molybdenum diphosphide (C2/m), under 3 GPa | SevenNet-l3i5 (machine-learned potential) (remark: without LO-TO splitting) | highest Γ-point phonon frequency 425 cm⁻¹
CoNbTi4 (P4/mmm) | r²SCAN (remark: without LO-TO splitting) | highest Γ-point phonon frequency 306 cm⁻¹
Ti3S2Se4 (P3m1), (0001) plane strained biaxially by -0.5% | r2SCAN+D3(BJ) (remark: without LO-TO splitting) | highest Γ-point phonon frequency 370 cm⁻¹
SnCa2GeSe4 (P2/m), (001) plane strained biaxially by -0.75% | MACE-MPA-0 (machine-learned potential) (remark: without LO-TO splitting) | highest Γ-point phonon frequency 202 cm⁻¹
SrO4I2 (Ccce) | rVV10 (remark: without LO-TO splitting) | highest Γ-point phonon frequency 675 cm⁻¹
Cd3PbS2Te2 (P3m1) | MACE-MPA-0 (machine-learned potential) (remark: without LO-TO splitting) | highest Γ-point phonon frequency 219 cm⁻¹
RuIr (Pm-3m) | HSE06 (remark: doubtful; without LO-TO splitting) | highest Γ-point phonon frequency 146 cm⁻¹
GaAl3As3Bi (R3m) | GFN1-xTB (tight binding) (remark: without LO-TO splitting) | highest Γ-point phonon frequency 334 cm⁻¹
CaMgZn2Al (I-4m2), -1.5% biaxial strain in the (001) plane | SOGGA (remark: without LO-TO splitting) | highest Γ-point phonon frequency 291 cm⁻¹
In2ScN3 (Cmc2_1) | r²SCAN (remark: without LO-TO splitting) | highest Γ-point phonon frequency 631 cm⁻¹
SrLiAs (P63/mmc) | r²SCAN (remark: without LO-TO splitting) | highest Γ-point phonon frequency 387 cm⁻¹
gallium(I) oxide (P6_3mc) | r²SCAN (remark: without LO-TO splitting) | highest Γ-point phonon frequency 490 cm⁻¹
CdIn2GeAs4 (I-42m) | PET-OMAD-S (machine-learned potential) (remark: without LO-TO splitting) | highest Γ-point phonon frequency 248 cm⁻¹
Zr3S5Te (P3m1), uniaxial [11-20] strain of -1.5% | rVV10 (remark: without LO-TO splitting) | highest Γ-point phonon frequency 328 cm⁻¹
CdYCsCl6 (P312) | PBEsol (remark: without LO-TO splitting) | highest Γ-point phonon frequency 260 cm⁻¹
ZrHfCSb (P-6m2) | PET-OMat-S (machine-learned potential) (remark: without LO-TO splitting) | highest Γ-point phonon frequency 545 cm⁻¹
MoGe (P2_13) | MACE-MPA-0 (machine-learned potential) (remark: without LO-TO splitting) | highest Γ-point phonon frequency 257 cm⁻¹
W4Ta (I4/mmm) | EAM (force field) (remark: without LO-TO splitting) | highest Γ-point phonon frequency 182 cm⁻¹
HgRu3SiGe (I4/mmm) | PET-OMat-S (machine-learned potential) (remark: without LO-TO splitting) | highest Γ-point phonon frequency 310 cm⁻¹
CaZn2Si2 (I4/mmm) | PET-MAD-S 1.6 (machine-learned potential) (remark: without LO-TO splitting) | highest Γ-point phonon frequency 445 cm⁻¹
stannite CCdTS (I-42m), [001] axis strained by +2.4%, remaining dimensions unchanged | PBEsol (remark: without LO-TO splitting) | highest Γ-point phonon frequency 327 cm⁻¹
2H-chromium disulfide (P6_3/mmc) | HSE06+D3 (remark: without LO-TO splitting) | highest Γ-point phonon frequency 555 cm⁻¹
BiVZr (I4/mmm) | PBEsol (remark: without LO-TO splitting) | highest Γ-point phonon frequency 280 cm⁻¹
AlInZnSeTe3 (P1) | SevenNet-l3i5 (machine-learned potential) (remark: without LO-TO splitting) | highest Γ-point phonon frequency 317 cm⁻¹
Ruddlesden-Popper Ba2SnO4 (I4/mmm), -0.8% biaxial strain in the (001) plane | PBEsol (remark: without LO-TO splitting) | highest Γ-point phonon frequency 631 cm⁻¹
nickel stannate (R-3) | PET-OMat-S (machine-learned potential) (remark: without LO-TO splitting) | highest Γ-point phonon frequency 593 cm⁻¹
AlOsMoLi (F-43m) | HSE12s (remark: without LO-TO splitting) | highest Γ-point phonon frequency 489 cm⁻¹
Zn3MgO4 (R-3m), under 8 GPa | PBEsol (remark: without LO-TO splitting) | highest Γ-point phonon frequency 607 cm⁻¹
CdSiPBi (I2_12_12_1), uniaxial [010] strain of +2.4% | BEEF-vdW (remark: without LO-TO splitting) | highest Γ-point phonon frequency 395 cm⁻¹
InPd3 (Pm-3m), +1.5% equibiaxial strain in (111), other strain components zero | LDA (remark: without LO-TO splitting) | highest Γ-point phonon frequency 198 cm⁻¹
NbTaCN (P6_3mc) | HSE06 (remark: without LO-TO splitting) | highest Γ-point phonon frequency 756 cm⁻¹
BiPbCu (F-43m) | r²SCAN (remark: without LO-TO splitting) | highest Γ-point phonon frequency 93 cm⁻¹